{"formula": "PtAl2", "sg": "Fm-3m", "case": "Zn impurity, chemical-potential range limited by precipitation of the pure elements or by vacancies forming spontaneously, without other compounds as competing phases", "xc": "RPBE on r2SCAN geometries", "remark": "the same calculation in r2SCAN missed its lab check", "activation energy for Al-vacancy-mediated diffusion at equilibrium under Pt-rich conditions, referenced to the most stable site [eV]": 1.67, "Q (V_Al mechanism, equilibrium, Al-rich, from the most stable site) [eV]": 3.91}